aluminium nitride, substitutional vanadium impurity at the Al site, total magnetic moment 0 μB for q = +2 and 1 μB for q = +1 by HISS + one-dimensional multiphonon theory with HSE06 coupling (remark: other routes probably dominate; such values missed their lab check badly, and real capture can be far faster) -> direct nonradiative multiphonon hole capture cross section at T = 300 K, initial charge state +1 5.8e-23 cm²
reaction chd* → cyclo[CH2CHCHCHCHCH]* + H* on Ru(0001) precovered with 1.3 cod per nm², 1.59 nm² cell, chd: 1,3-cyclohexadiene, cod: 1,5-cyclooctadiene by harmonic transition-state theory on rev-vdW-DF2 (remark: this method missed its lab check on clean surfaces' barriers; any barrier to entering the layer is left out; may be too fast, as any rise to the separated fragments isn't counted) -> log10 of the reactive uptake coefficient at 300 °C, excluding site blocking by the layer 0.0
alpha-cristobalite SiO2 (101) surface carrying 4.9 × 10¹⁴ single silanols/cm², gain peak (mostly the O-H stretch of weakly hydrogen-bonded OH bonded to Si; the higher in wavenumber of 2 such) in the infrared difference spectrum (after less before, reacting groups only, field normal to the surface, 20 cm-1 line width) of the step La-O-H* + HfCl4 → La-O-HfCl3* + HCl (earlier: LaCp3 binds at O-H and loses Cp as CpH, then H2O replaces the grafted group's Cp with OH, releasing CpH (twice)), supercell cross-section 1.6 nm² by r2SCAN+rVV10 (remark: not checked against measurements; other bonds also changed, which the equation doesn't show; the product may have lower forms) -> ΔI_IR gained per cell (equal-height single line) 22 km/mol
MoO2Cl2 on Al/Mo(321) at an Al precoverage of 5.4 atoms/nm², cell cross-section 1.11 nm^2 by rev-vdW-DF2 (remark: this method missed its lab check on clean surfaces; it may split as it lands) -> adsorption energy, with more negative values meaning stronger binding -5.27 eV
non-crystalline In–Ga–Zn oxide with [In]:[Ga]:[Zn] = 4:1:1, Zn atom (bonded to 4 O at 1.88 to 2.04 Å), pristine, quenched model 7 by LAK on r2SCAN geometries (remark: such values missed their lab check; a learned potential made the glass) -> ⁶⁷Zn C_Q 26.7 MHz
initially bare Si(111), with adatoms and rest atoms (2×2), then modified (added H: 2.6 per nm²), recoil ejection of SiH from the surface, 8.937 eV center-of-mass recoil of SiH along the outward normal, with its Si atom 2.86 Å below the highest atom and 3 Si-Si bonds to the substrate, cell area 1.54 nm², T = 0 K, one trajectory by r2SCAN molecular dynamics -> SiH kinetic energy perpendicular to the surface at 7.12 fs 7.94 eV, SiH kinetic energy perpendicular to the surface at 14.88 fs 5.60 eV, SiH kinetic energy perpendicular to the surface at 24.45 fs 3.17 eV, SiH kinetic energy perpendicular to the surface at 36.15 fs 1.80 eV, SiH kinetic energy perpendicular to the surface at 52.06 fs 1.01 eV, SiH kinetic energy perpendicular to the surface at 75.76 fs 0.48 eV
single In adatom at a triangular-microfacet step edge (B step) on the (0001) face of Hf by transition-state theory on RPBE with PBEsol's prefactor (remark: the same calculation in r2SCAN+rVV10 missed its lab check on barriers) -> hopping rate per path for step descent at 25 °C 2.3 s⁻¹, hopping rate per path for step descent at 100 °C 560 s⁻¹, hopping rate per path for step descent at 250 °C 290000 s⁻¹, hopping rate per path for step descent at 400 °C 9.3e+06 s⁻¹
oxygen vacancy (V_O) in amorphous indium gallium zinc oxide with In:Ga:Zn = 3:1:1, sample #7 (168 atoms), Fermi level at the CBM, relative to ½O2 by HSE06 (remark: a learned potential made the glass; not checked against measurements) -> minimum formation energy among the sites for charge +2 1.29 eV